First-principles data

Crystal	Case	Method	Remark	O 1s core-level binding energy (CLBE, from the surface's pre-adsorption vacuum level, aligned to one measured peak) [eV]	O 1s CLS relative to the substrate component [eV]
amorphous SiO₂ surface with OH at an areal density of 4.1 nm⁻²	surface O atom (bonded to Si; accepting an H bond from N, accepting an H bond from O; 0.4 Å below the adsorbate-free surface's top heavy atom) beside reacted SiMe3(NEt2) (turned into C7H20NSi (with H from the slab, with no bond to the surface)), coverage 0.69 per nm²	HSE06 ΔSCF on r2SCAN+rVV10 geometries	its lab check passed, but had no case like this; one small patch, and a learned potential made the glass; the surface is metastable, as it has a lower form; other products may be lower	535.78	-2.39